Calculations on a Ga atom (neighbours O at 1.83, 1.86 and 1.89 Å; H at 1.56 Å; nearest metal Zn at 2.99 Å; 1.56 Å from the defect) at interstitial H (charge -1; as H on metal; nearest metals Ga at 1.6 Å, Ga at 2.5 Å, In at 2.7 Å, Ga at 2.9 Å and Ga at 3.4 Å) in amorphous In-Ga-Zn oxide (In:Ga:Zn = 1:4:1) with LAK on r2SCAN geometries (remark: such values missed their lab check; a learned potential made the glass; usually not the lowest form at this charge) yield a quadrupole coupling C_Q of ⁷¹Ga of -20.7 MHz and a field-gradient asymmetry η of 0.79.

Calculations on a 5-layer stack of BN in Ab Bc Cb Ba Ac stacking (sites lettered from the bottom, anions in capitals) with r2SCAN+rVV10 (remark: not checked against measurements) yield an interlayer binding energy (per interface) of 21.48 meV/Å², an electrostatic potential step (vacuum above minus below) of 364.8 mV and an out-of-plane 2D polarization (positive upward) of 3.230 pC/m.

Calculations on CHCHO adsorbed on Ru(10-11) with RPBE//rev-vdW-DF2 (remark: the same calculation in rev-vdW-DF2 missed its lab check) yield a formation energy (against CH4(g), H2O(g) and H2(g)) of 2.58 eV.

With DD-r2SCAN, we obtain for Na on C's site in C [Fd-3m] (in its lowest form at each charge) (remark: the spin is unsure) an isotropic principal value of the elastic dipole (positive if it expands the crystal) (charge +1, Fermi level at the valence band top) of 30.7 eV.

With DLPNO-CCSD(T)/CBS//B3LYP-D4 plus ωB97M-V/SMD solvation, we obtain for F⁻-induced Si–N bond scission in Si(NH2)2F-NHSiH3 (a cluster representing silicon nitride) in water (2 further explicit waters, etchant at 1 mol/L, associative path) (remark: this method missed its lab check; ωB97M-V's Si-N barriers are far below those from measured etch rates) a Gibbs energy barrier at 25 °C (largest rise from the reactants or any minimum reached first, even off the path) of 81.8 kJ/mol and a log10 of the Eyring rate per bond in s⁻¹ (25 °C, 1 mol/L of etchant) of -1.5.

Calculations on MoF6 adsorbed on a full inhibitor layer of aniline (bound by aniline → C6H6N* + ½ H2; 4.5 per nm²), less one molecule per cell, on bare TiN(100) (1.78 nm² cell, gas at 10 Pa) with transition-state theory on optB88-vdW//r2SCAN+rVV10 (remark: not checked against measurements; it binds more strongly between the inhibitors; the adsorbed precursor is ionized, so this holds only at about one per cell; with estimated vibrations) yield a log10 of the equilibrium fractional coverage by the intact molecule, ignoring reactions (400 °C) of -2.1.

Calculations on the 2×1-reconstructed Si0.5Ge0.5(100) surface, one H on each dimer atom, after it has adsorbed 3.3 HF per nm² (1.23 nm² cell) with r2SCAN+rVV10 (remark: a rebuilt layer, which a real surface needn't reach; one random arrangement of the alloy; this method missed its lab check on level shifts) yield a shift of the vacuum level from the unmodified surface (against the potential deep in the slab) of 0.40 eV.

With GGA-PBEsol, we obtain for interstitial Si in germanium (Ge) (charge +2) (remark: from a small supercell, whose images affect the defect strongly) a distance from Si to Ge (the 4 nearest Ge) of 2.59 Å and a distance from Si to Ge (the 5th to 10th nearest Ge) of 2.90 Å.

With GGA-PBEsol, we obtain for wurtzite-structure GaN with 4.17% of its cation sites occupied by Yb (stress-free, one quasi-random Ga46Yb2N48 cell) (remark: not checked against measurements) a static permittivity perpendicular to c (at fixed strain) of 10.29 and a static permittivity along c (at fixed strain) of 11.45.

Calculations on an isolated neutral P–Au atom pair (lowest electronic state found, spin-unrestricted) with scalar-relativistic r2SCAN yield a net number of unpaired spins (0.25 Å apart) of 0.00, a net number of unpaired spins (0.3 Å apart) of 0.00, a net number of unpaired spins (0.35 Å apart) of 0.00, a net number of unpaired spins (0.4 Å apart) of 0.00, a net number of unpaired spins (0.45 Å apart) of 0.00 and a net number of unpaired spins (0.5 Å apart) of 0.00.

Calculations on an In atom (neighbours O at 2.05, 2.06, 2.07 and 2.08 Å; nearest metal Zn at 3.11 Å; 4.8 Å from the defect) at an O vacancy (charge +1; the missing O was bonded to 1 In and 2 Ga; nearest metals Ga at 1.8 Å, Ga at 2.1 Å, In at 2.6 Å, Ga at 3.3 Å and Zn at 3.6 Å) in a-InGaZnO (In:Ga:Zn = 3:2:1) with HSE06 on r2SCAN geometries (remark: not checked against measurements; a learned potential made the glass; it may ionize in a larger cell; this method's Ga and In couplings were 30 to 70% too small in two measured radicals; the isotropic part lacks core polarization; this form is never the stable one in HSE06) yield an isotropic ¹¹⁵In hyperfine coupling of 112 MHz, a principal ¹¹⁵In hyperfine value (smallest in size) of 111 MHz, a principal ¹¹⁵In hyperfine value (middle in size) of 111 MHz and a principal ¹¹⁵In hyperfine value (largest in size) of 116 MHz.

Calculations on Si(100)-(2×1):H,OH (one OH and one H per dimer, every OH on the same side of the row) after substituting F for 2.5 OH per nm² (1.18 nm² cell) with HSE06//r2SCAN+rVV10 (remark: r2SCAN+rVV10 missed its lab check on level shifts) yield a shift of the vacuum level from the unmodified surface (against the potential deep in the slab) of 0.76 eV.

With r2SCAN-D4//ωB97X-D3(BJ), we obtain for the gas-phase dissociation RhCp(CO)(PH3) → RhCp(PH3) + CO (remark: not checked against measurements; a ground state's spin is unsure) a bond dissociation energy at 0 K of 2.66 eV.

With ωB97M-V/C-PCM//B3LYP-D4, we obtain for the conversion of CH3C(O)OOH and Ge(OH)3(SnH3) to CH3COOH and Ge(OH)3(OSnH3) in an aqueous medium (undissociated molecules at 1 mol/L in pure water, no explicit solvent) (remark: checked against only a few measurements) a Gibbs energy of reaction at 25 °C of -358.0 kJ/mol.

With HSE06-D3(BJ)//r2SCAN+rVV10, we obtain for MoO2Cl2 adsorbed on a full inhibitor layer of butyltrihydroxysilane (bound by Si(nBu)(OH)3 + H* → SiC4H11O2* + H2O; 2.8 per nm²) on amorphous SiO2 with 4.1 OH per nm² (1.45 nm² cell) (remark: not checked against measurements; one patch of a glass that a learned potential made; the slab has a lower form) a molecular adsorption energy (negative if bound) of -0.99 eV.

Calculations on anatase-phase TiO2 with 2 Dy substituted for Ti and 1 O atom removed in a cell of 12 formula units (lowest arrangement found, stress-free, space group P1) with r2SCAN+rVV10 (remark: not checked against measurements; the anatase cell is partly reconstructed) yield an effective coordination number of Dy of 6.8, a largest displacement of Dy from its ideal site of 0.85 Å and a largest displacement of O from its ideal site of 1.31 Å.